DFT results

With MACE-MPA-0 (machine-learned potential), we obtain for Ti₄WRu (P4/mmm, no. 123) a lowest optical phonon at the zone centre (negative if imaginary) of 78.45 cm⁻¹.

With Stillinger-Weber (force field), we obtain for Cd₃S₂Se (Imm2, no. 44) a lowest optical phonon at the zone centre (negative if imaginary) of 100.8 cm⁻¹.

With r²SCAN, we obtain for Hg₂PCl₂ (C2/m, no. 12) a lowest optical phonon at the zone centre (negative if imaginary) of 28.83 cm⁻¹, a mean electronic relative permittivity of 6.295 and a long-wavelength refractive index (mean over directions) of 2.509.

Calculations on LaSnSbSe₆ (P312, no. 149) with r²SCAN yield a lowest optical phonon at the zone centre (negative if imaginary) of 42.64 cm⁻¹.

Calculations on Ge₂MgSe₂Te (Immm, no. 71) with r²SCAN yield a lowest optical phonon at the zone centre (negative if imaginary) of -116.7 cm⁻¹.

Calculations on Zr₃S₂SeTe₃ (Cm, no. 8) (pressure: 6 GPa) with r2SCAN+D3(BJ) yield a lowest optical phonon at the zone centre (negative if imaginary) of 43.60 cm⁻¹.

Calculations on GaB₂P₃ (P3m1, no. 156) ((0001) in-plane biaxial strain of -0.8%) with r²SCAN yield a lowest optical phonon at the zone centre (negative if imaginary) of 113.5 cm⁻¹.

Calculations on BaMg3Te4 (P4/mmm) with GGA-PBEsol yield a lowest optical phonon at the zone centre (negative if imaginary) of -64.59 cm⁻¹.

Calculations on BaCaSnBi (Pmmm) with HSE yield a lowest optical phonon at the zone centre (negative if imaginary) of 44.43 cm⁻¹.

With r²SCAN, we obtain for CuAgZnSiSTe3 (P1) (+1.6% biaxial strain in the (001) plane) a lowest optical phonon at the zone centre (negative if imaginary) of 44.65 cm⁻¹.

Calculations on ordered Ge₀.₅Si₂.₅C (Amm2, no. 38) with GFN1-xTB (tight binding) yield a lowest optical phonon at the zone centre (negative if imaginary) of 66.67 cm⁻¹.

Calculations on CoRh₇ (Fm3̄m, no. 225) with GGA-PBEsol (remark: not the ground state) yield a lowest optical phonon at the zone centre (negative if imaginary) of 113.0 cm⁻¹.

With r²SCAN, we obtain for ordered Mg₀.₅Hg₀.₂₅Zn₀.₂₅S (R3m, no. 160) a lowest optical phonon at the zone centre (negative if imaginary) of 27.65 cm⁻¹, a mean electronic relative permittivity of 5.072 and a long-wavelength refractive index (mean over directions) of 2.252.

With GGA-PBEsol, we obtain for Mg4SnSiO8 (F-43m) a lowest optical phonon at the zone centre (negative if imaginary) of 161.3 cm⁻¹, a mean electronic relative permittivity of 3.448, a mean lattice thermal conductivity at 300 K of 9.997 W/(m K), a mean lattice thermal conductivity at 300 K with a single isotope of each element of 10.19 W/(m K), a long-wavelength refractive index (mean over directions) of 1.857 and a birefringence (extraordinary less ordinary index) of 0.000.

With PET-MAD-S 1.6+D3(BJ) (machine-learned potential), we obtain for ordered Cd₀.₈Mg₀.₂Te (R3m, no. 160) a lowest optical phonon at the zone centre (negative if imaginary) of 19.05 cm⁻¹, a mean lattice thermal conductivity at 300 K of 3.837 W/(m K), a lattice thermal conductivity across the c axis at 300 K of 4.043 W/(m K) and a mean lattice thermal conductivity at 300 K with a single isotope of each element of 3.905 W/(m K).

With rVV10, we obtain for boron nitride (P6̄m2, no. 187) a lowest optical phonon at the zone centre (negative if imaginary) of 47.26 cm⁻¹, a mean lattice thermal conductivity at 300 K of 226.9 W/(m K), a lattice thermal conductivity across the c axis at 300 K of 337.6 W/(m K), a lattice thermal conductivity along the c axis at 300 K of 5.580 W/(m K) and a mean lattice thermal conductivity at 300 K with a single isotope of each element of 278.1 W/(m K). Experiment gives BN (cubic, F-43m) a thermal conductivity of 6 W/(cm K) (polycrystal). Experiment gives BN (h-BN, P63/mmc) a thermal conductivity of 602 W/(m K) (in the basal plane, 298 K, trilayer, uncertainty 247). Experiment gives BN (hexagonal (α-BN), P63/mmc) a thermal conductivity of 2.9 W/(m K) (along c).

Calculations on ZnAg₃ (Pm3̄m, no. 221) with r²SCAN yield a lowest optical phonon at the zone centre (negative if imaginary) of 97.92 cm⁻¹.

Calculations on Ta₂TiSi₂C₅ (P3m1, no. 156) ((112̄0) in-plane biaxial strain of -1.5%) with r²SCAN yield a lowest optical phonon at the zone centre (negative if imaginary) of 55.67 cm⁻¹.

With GGA-PBEsol, we obtain for WPd₃ (P6₃/mmc, no. 194) a lowest optical phonon at the zone centre (negative if imaginary) of 101.0 cm⁻¹, a resistivity from phonons at 300 K (in the basal plane) of 16.32 μΩ cm, a resistivity from phonons at 300 K (along c) of 74.58 μΩ cm, an electron-phonon coupling constant λ of 0.344 and an electrons' mean free path at 300 K of 6.225 nm.

With HSE06+D3, we obtain for magnesium telluride (R3̄m, no. 166) (+2% uniaxial deformation along [112̄0], cell otherwise fixed) a lowest optical phonon at the zone centre (negative if imaginary) of 60.25 cm⁻¹.

Calculations on 4H-stannic sulfide with r2SCAN+rVV10 yield a lowest optical phonon at the zone centre (negative if imaginary) of 26.59 cm⁻¹.

With r²SCAN, we obtain for Zr₆WPt (I4/mmm, no. 139) (pressure: 3 GPa) a lowest optical phonon at the zone centre (negative if imaginary) of 103.2 cm⁻¹.

With GGA-PBEsol, we obtain for ordered Sn₀.₆Ge₀.₄ (Imm2, no. 44) (pressure: 2 GPa) a lowest optical phonon at the zone centre (negative if imaginary) of 30.69 cm⁻¹.

With rigid-ion Morse (force field), we obtain for magnesium metagermanate (R32, no. 155) (using the MgSiO₃ cell parameters) a lowest optical phonon at the zone centre (negative if imaginary) of 232.5 cm⁻¹.